At the harmonic transition-state theory on r2SCAN+rVV10//rev-vdW-DF2 level, CH2CNH(ads) → CH2CN(ads) + H(ads) on NiSi(010) (Ni/Si termination, b < a < c) (remark: the same calculation in rev-vdW-DF2 missed its lab check on barriers) shows a log10 of the forward rate constant in s⁻¹ at 200 °C of -1.5, a log10 of the forward rate constant in s⁻¹ at 300 °C of 1.1, a log10 of the forward rate constant in s⁻¹ at 400 °C of 2.8, a base-10 logarithm of the per-site reverse rate constant in s⁻¹ at 300 °C and unit coverages of 3.1 and a common logarithm of the reaction probability per molecule striking the surface from the gas at 300 °C of 0.0. According to DD-PBE0 on HSE06 geometries, a defect pair of the gallium vacancy and a sulfur-on-nitrogen substitution in wurtzite gallium mononitride (space group P63mc) (charge +1, spin 3/2, about C3v symmetry, nucleus: S with 3 Ga at 2.29 Å, part of the defect, 3.04 Å from the atom with the most spin) (remark: the ground state is unsure) has an e²Qq/h of ³³S of -0.42 MHz and a N↑ − N↓ in the atom's Voronoi cell of 0.111 electrons. According to DFT (r2SCAN), N on O's site next to Zr on Si's site in alpha-quartz SiO2 (space group P3221) (charge +1) (remark: such values missed their lab check) has an O 1s E_B(defective) − E_B(pristine) in the initial-state picture for an atom 3.3 Å from the defect centre of 2.08 eV, an initial-state O 1s core-level binding-energy shift relative to the perfect crystal (single atom 3.4 Å from the defect center, lower value of the 2 inequivalent sites at that distance) of 0.93 eV, an O 1s BE shift vs. defect-free bulk in the initial-state approximation (single atom 3.4 Å from the defect centre, higher-valued of 2 environments at this distance) of 2.09 eV, an O 1s E_B(defective) − E_B(pristine) in the initial-state picture for an atom 3.5 Å from the defect centre of 0.49 eV, a Si 2p E_B(defective) − E_B(pristine) in the initial-state picture for an atom 3.6 Å from the defect centre of 0.53 eV and an O 1s E_B(defective) − E_B(pristine) in the initial-state picture for an atom 3.7 Å from the defect centre of 0.89 eV. At the r2SCAN+rVV10 level, the etch step (*Ge)(*GeCl)(*Si)SiCl → (*Ge)(*Si)SiCl2 + *Ge (Cl moving from its neighbour; once the site has reacted with 1 Cl2) on Si0.5Ge0.5(100) p(2×2), clean, with buckled (asymmetric) dimers (cell area 1.22 nm²) (remark: this method missed its lab check on barriers; one random arrangement of the alloy) shows an activation barrier of 1.27 eV and a back-reaction barrier of 0.10 eV. According to r2SCAN+rVV10, a free-standing (011) film of 8 cation layers cut from polar orthorhombic (Pca21) Hf0.5Zr0.5O2 (polar axis c, Hf and Zr in alternate planes, with 2 × (OH⁻ added on the positive face and H⁺ added on the negative face) per 37 Å² cell) (remark: not checked against measurements; the bare film is only metastable; it may have no barrier to the lower form; sensitive to the arrangement of H; only metastable) has a change in ionization potential relative to the bare film (from the bulk VBM, averaged over both surfaces) of -0.57 eV. According to RPBE on rescaled r2SCAN geometries, sulfur at an interstitial site in ruthenia (space group P42/mnm) (lowest-energy site, S coordinated by 3 O, host Ru atoms relaxed off their lattice sites, S supplied by H2S releasing H2) (remark: not checked against measurements; run without spin, though r2SCAN would give the crystal moments) has a solution energy without ZPE correction of 3.95 eV and a heat of solution with the ZPE correction calculated in r2SCAN of 3.94 eV. At the hybrid DFT (HSE06) level, a Si vacancy near the interface of a HfO2/SiO2 stack on Si(001) (Si side of interface 1 (upper Si(001) face adjoining SiO2), depth 4.4 Å, site with 4 Si neighbors) (remark: one site in one model; a metastable level; a nearby site is lower; a lower state of another sort isn't counted; a broken-symmetry spin state; this method missed its lab check) shows an E − E_v of Si for the vertical +1 → 0 transition of 0.28 eV, a Franck-Condon relaxation energy in charge state 0 after the vertical transition from +1 of 0.18 eV, an E − E_v of Si for the vertical 0 → +1 transition of -0.04 eV, a Franck-Condon relaxation energy in charge state +1 after the vertical transition from 0 of 0.14 eV and a 1D configuration coordinate offset ΔQ, charge states +1/0 of 2.0 amu^½ Å. At the r2SCAN on HSE06 geometries level, a defect pair of a lanthanum-on-hafnium substitution and a fluorine-on-oxygen substitution in polar orthorhombic hafnium(IV) oxide (space group Pca21) (charge +1, spin 1/2, on the O site with 3 Hf at a mean 2.10 Å, about C1 symmetry, nucleus: Hf with 7 O at 2.02 to 2.26 Å, 2.1 Å from the atom with the most spin) (remark: a lower, rearranged state exists; the electron may be partly the host's own) shows a N↑ − N↓ in the atom's Voronoi cell of -0.011 electrons. At the DFT (r2SCAN) level, an O atom (bonded to 3 Ga at 1.85 to 1.91 Å) in a-Ga2O3 (non-defective cell, melt-quench realization 8) (remark: such values missed their lab check; a learned potential made the glass) shows a nuclear quadrupole coupling constant C_Q of ¹⁷O of 4.75 MHz and a quadrupole asymmetry parameter η of 0.23. At the r2SCAN-D4/SMD//B3LYP-D4 level, HBr-mediated Zn–S bond scission in the ZnS model cluster Zn(OH)(H2O)2-SH in water (1 M preassembled etchant plus 3 more explicit water molecules, initial binding of the incoming ligand at the metal, not the lowest channel identified) (remark: this method missed its lab check; the metal has fewer neighbors than in many solids, so may react far more easily than its film; the metal may hold too few waters; ωB97M-V's barriers on metals are below measured ones) shows a Gibbs free energy barrier at 25 °C (largest rise from the reactants or any preceding minimum) of 64.5 kJ/mol. According to binary-encounter-Bethe (BEB) theory on Hartree-Fock orbitals with an ωB97M-V threshold, gaseous GeMe2(NMe2) (name: (dimethylamido)dimethylgermanium) (remark: this method missed its lab check) has a maximum total electron-impact ionization cross section of 17.3 Å². At the PBEsol on HSE06 geometries level, a defect pair of an yttrium-on-aluminum substitution and a carbon-on-oxygen substitution in α-aluminum(III) oxide (space group R-3c) (net charge 0, spin quantum number 1, approx. C1 local symmetry) (remark: such values missed their lab check; not corrected for spin contamination; values under 150 MHz may be the supercell's) shows a ZFS parameter D (spin-spin only) of 18748 MHz and a spin-spin ZFS parameter abs(E_SS) of 106 MHz. According to HSE06-D3(BJ)//r2SCAN+rVV10 with a ωB97M-V cluster correction, the reaction Ga(CH3)3(g) → Ga(CH3)2* + CH3* (dissociative adsorption) at the two atoms of one dimer (bare Ge and bare Ge) on 2×1-reconstructed Ge(001), otherwise Cl-terminated (2.56 nm² supercell) (remark: not checked against measurements) has an energy of the product relative to the separated reactants of -2.60 eV. According to DD-RSH-CAM, Ca on Ti's site in tetragonal BaTiO3 (space group P4mm) (remark: the perfect host is probably unstable at 0 K; a further charge may be stable) has a highest stable charge state of 0.00 e and a minimum stable charge q_min of -2 e. According to r2SCAN+rVV10, ZrO2:N,Cl in the polar Pca21 orthorhombic phase, 1.56% N and 1.56% Cl anion-site substitution (zero external stress, Zr32O62NCl periodic cell, one domain, index 1 for the long axis and 3 for the polar axis, pointing along P relative to fluorite) (remark: not checked against measurements) has a C44 of 84 GPa, a C55 of 86 GPa and a C66 of 122 GPa. At the DFT (r2SCAN) level, InAlP2 (P-4m2) with a substitutional Sn concentration of 6.8×10²⁰/cm³ (6.25% of In lattice sites) (ordered alloy phase, periodic dopants in the neutral charge state, lattice vectors of the r2SCAN-relaxed undoped host) (remark: not checked against measurements) shows a ⟨Δa/a⟩ expected on full cell relaxation of 0.063 %, a strain along the c axis if the cell were allowed to relax of 0.301 %, a fractional change in lattice spacing normal to c if the supercell were relaxed of -0.056 %, a dopant lattice expansion coefficient β = (Δa/a)/N of 0.93 Å³ and a calculated shift in band-gap energy when only the dopants' lattice strain is included of -0.009 eV. At the DFT (r2SCAN) level, an O atom (bonded to 2 In and 2 Zn; 2.42 Å from the defect) at an O vacancy (charge +2; the missing O was bonded to 2 In and 2 Zn; nearest metals Zn at 2.1 Å, Zn at 2.3 Å, In at 2.4 Å, In at 2.4 Å and Zn at 2.8 Å) in amorphous InZnO_x (In/Zn = 1/2) (remark: such values missed their lab check; a learned potential made the glass; includes a lasting rearrangement of the glass) shows a nuclear quadrupole coupling constant C_Q of ¹⁷O of -3.42 MHz and a quadrupole asymmetry parameter η of 0.18. According to PBEsol on r2SCAN geometries, an extra Ge atom in amorphous ZrO2 (charge +3, Fermi level at mid-gap, mean over cells' lowest sites) (remark: not checked against measurements; a learned potential made the glass; charge or spin leaves the guest in some cells) has a solution energy with respect to elemental bulk Ge of 0.57 eV and a solution energy relative to a free germanium atom of -3.58 eV. At the HSE06 (partly with r2SCAN force constants) + T-matrix and Boltzmann transport level, a palladium-on-carbon substitution in 4H-carborundum (space group P63mc) (4H polytype, C(h) site, q = 0, defect concentration 1×10²⁰ cm⁻³) (remark: the same calculation in r2SCAN missed its lab check; from a small supercell, whose images affect the defect strongly) shows a mean phonon-defect scattering rate τ⁻¹ at 2 THz from the mass perturbation V_M alone of 1.0 ns⁻¹, a mean phonon-defect scattering rate τ⁻¹ at 3 THz from the mass perturbation V_M alone of 7.5 ns⁻¹, a mean phonon-defect scattering rate τ⁻¹ at 4 THz from the mass perturbation V_M alone of 47 ns⁻¹, a mean phonon-defect scattering rate τ⁻¹ at 6 THz from the mass perturbation V_M alone of 350 ns⁻¹, a mean phonon-defect scattering rate τ⁻¹ at 8 THz from the mass perturbation V_M alone of 85 ns⁻¹ and a mean phonon-defect scattering rate τ⁻¹ at 12 THz from the mass perturbation V_M alone of 73 ns⁻¹. According to HSE06 on r2SCAN geometries, Si3Ge (P-4m2) with Tl on 2.08% of the Si sites (7.5×10²⁰ cm⁻³) (ordered alloy, periodic array of neutral dopants, site beside 2 Si and 2 Ge, at the undoped r2SCAN lattice, site symmetry mm2, no spin-orbit coupling) (remark: not checked against measurements; another form is close in energy, and other methods may prefer it) has an energy of the lowest VBM-derived level in the doped crystal relative to the undoped VBM of -0.712 eV, a weight of the lowest split VBM level in the spectral function of 8 %, a doping-induced shift of the second-lowest sublevel of the split valence band edge of 0.187 eV, a spectral weight of the second-lowest VBM-derived level of 44 %, a ΔE on doping of the third-lowest level into which the VB edge splits of 0.289 eV and a spectral weight of the third-lowest split valence-band-edge level of 40 %. At the rev-vdW-DF2 level, Si absorbed interstitially just under the (111) surface of Pd (most stable subsurface site at depths of 2.15 to 4.3 Å, 1.7 Si per nm²) (remark: metastable, as a structure with a displaced host atom lies lower) shows a Si vib. freq. (fixed host, min. of 3 modes) of 398 cm^-1, a middle of three vibrational eigenfrequencies with only the Si atom free to move of 398 cm^-1 and a highest of the three vibrational frequencies of Si (host atoms fixed) of 457 cm^-1. According to hybrid DFT (HSE06), interstitial H in the near-interface region of a pseudomorphic In0.5Ga0.5P/GaAs(001) heterostructure (5.3 Å into In0.5Ga0.5P off interface 1, relaxed to 1 P bond(s) at charge +1 and to 1 Ga bond(s) at charge -1) (remark: one site in one model; a metastable level; its depth differs with its charge; this method missed its lab check; includes rebonding) has a position of the vertical 0 → -1 level above the top of the valence band of GaAs of 1.47 eV, a Franck-Condon relaxation energy in charge state -1 after the vertical transition from 0 of 0.98 eV and a 1D configuration coordinate offset ΔQ, charge states 0/-1 of 7.6 amu^½ Å. At the ωB97M-V/C-PCM//B3LYP-D4 level, silicon–oxygen bond rupture in a cluster model of P2O5–SiO2 glass, SiF3-OPO(OH)2, on reaction with HF in aqueous media (3 additional explicit water molecules, 1 M etchant, associative mechanism) (remark: this method missed its lab check) shows a ΔG(separated reactants → product complex) at 25 °C of -34.5 kJ/mol. At the HSE06 on r2SCAN geometries level, an H atom (neighbours In at 1.79 Å (which has 4 O), In at 2.07 Å (5 O); nearest O at 2.70 and 2.84 Å) at an O vacancy holding two H (charge 0; as two H on metals; the missing O was bonded to 2 In, 1 Ga and 1 Zn; nearest metals In at 2.0 Å, Ga at 2.3 Å, Zn at 2.6 Å, In at 2.6 Å and Zn at 3.5 Å) in low-density non-crystalline InGaZnO4 (mass density 4.75 g/cm³) (remark: such values missed their lab check, which had only other elements; a learned potential made the glass; includes a lasting rearrangement of the glass) shows a C_Q(²H) of 0.068 MHz and a quadrupole asymmetry parameter η of 0.10. At the PBEsol on HSE06 geometries level, Hf on Al's site next to Hf on Al's site in wurtzite AlN (space group P63mc) (charge -1, spin 1/2, about Cs symmetry, nucleus: Al with 4 N at 1.80 to 1.90 Å, 3.2 Å from the atom with the most spin, mean of 2 alike) shows a ²⁷Al quadrupolar coupling constant of 3.95 MHz and a N↑ − N↓ in the atom's Voronoi cell of 0.003 electrons. According to DFT (r2SCAN), B at a vacancy trap on the Ni sublattice of dinickel silicide (space group Pnma) (lowest in energy of the symmetry-distinct Ni sites, B–Ni coordination number 8, one Si atom shifted from Si site to Ni site) has a Bader charge on B of -0.15 e and a volume of the B atom's Bader basin of 7.8 Å³. According to r2SCAN-D4/SMD//B3LYP-D4, the Si-N hydrolysis reaction, assisted by H2PO4⁻, in aqueous etching of silicon nitride (modeled as a Si(NH2)3-N(SiH3)2 cluster) (3 additional explicit water molecules, 1 M etchant, associative mechanism) (remark: this method missed its lab check; the change with temperature is unreliable; another of the molecules may react from a side branch more easily; a lower path may exist; ωB97M-V's Si-N barriers are far below those from measured etch rates) has a log10(k_Eyring/s⁻¹) per bond at 80 °C with 1 mol/L etchant of 4.7 and a log10(k_Eyring/s⁻¹) per bond at 160 °C with 1 mol/L etchant of 4.4. At the PBE0-D3(BJ)//ωB97X-D3(BJ) level, the gas-phase dissociative ionization e⁻ + MoO2(NH2)(iPr-amd) → MoO(NH2)(iPr-amd)⁺ + O + 2 e⁻ (iPr-amd: N,N'-diisopropylacetamidinato) (remark: not checked against measurements) shows a 0 K thermochemical threshold energy of 11.38 eV. At the ωB97M-V//ωB97X-D3(BJ) level, gaseous Pt(CO)3(PMe3) (name: tricarbonyl(trimethylphosphine)platinum) shows a Pt 5d component of the MO emptied upon vertical ionization of 30 %, a P 3p component of the MO emptied upon vertical ionization of 24 %, a C 2p component of the MO emptied upon vertical ionization of 18 %, an O 2p component of the MO emptied upon vertical ionization of 10 %, a P 3s component of the MO emptied upon vertical ionization of 6 % and a C 2s component of the MO emptied upon vertical ionization of 4 %. According to HSE06 band edges on the r2SCAN+rVV10 line-up, a capacitor at V = 0 (film: wurtzite Al0.67Sc0.33N (0001), both electrodes: TiN (111) with Ti termination) (8 cation planes thick, ordered alloy with zigzag chains of the rarer cation, rock-salt TiN strained to fit the film, single domain, with 1/3 O added for each outermost cation at its top interface, polarized away from the top interface) (remark: this method missed its lab check; the electrode is strained by up to 5.6%; an interface reacted; sensitive to spin; carriers spilled into the film in r2SCAN+rVV10, so barriers and fields reflect a pinned band edge, not the interface) has a φ_Bn at the interface where P points from the electrode into the film of 0.12 eV, an electron Schottky barrier height with polarization pointing toward the interface of 2.14 eV, a hole barrier Φ_h at the interface with negative bound polarization charge of 4.24 eV and a depth of the valence-band maximum below the electrode Fermi level (P toward the interface) of 2.22 eV. At the HSE06 on r2SCAN geometries level, an Co atom dissolved interstitially in amorphous Al2SiO5 (charge state 0, averaged over the lowest-energy site in each cell) (remark: not checked against measurements; a learned potential made the glass) shows a solution energy relative to a free cobalt atom of -0.98 eV. According to DFT (r2SCAN), copper at an interstitial site in elemental silicon-I (charge-neutral, 1 unpaired spin) (remark: sensitive to a small gap between the defect's levels) has a k_stretch(Cu–Si) for the 4 nearest Si atoms of 3.2 eV/Å² and a radial spring constant between copper and the 5th to 10th closest silicon atoms of 0.7 eV/Å².